Computed values

gas-phase reaction NbO(OtBu)3 → NbO(OtBu)2 + OtBu by a collision-limit estimate on ωB97M-V//PBE0-D3(BJ) (remark: not checked against measurements) → log₁₀ of the upper-bound high-pressure-limit rate coefficient in s⁻¹ at 200 °C -29.8, log₁₀ of the upper-bound high-pressure-limit rate coefficient in s⁻¹ at 300 °C -20.9, log₁₀ of the upper-bound high-pressure-limit rate coefficient in s⁻¹ at 400 °C -14.6
gas-phase reaction SiH3(dmae) → SiH3 + dmae, dmae: 2-dimethylaminoethoxo by a collision-limit estimate on r²SCAN-D4//PBE0-D3(BJ) (remark: not checked against measurements) → log₁₀ of the upper-bound high-pressure-limit rate coefficient in s⁻¹ at 200 °C -25.3, log₁₀ of the upper-bound high-pressure-limit rate coefficient in s⁻¹ at 300 °C -17.5, log₁₀ of the upper-bound high-pressure-limit rate coefficient in s⁻¹ at 400 °C -12.0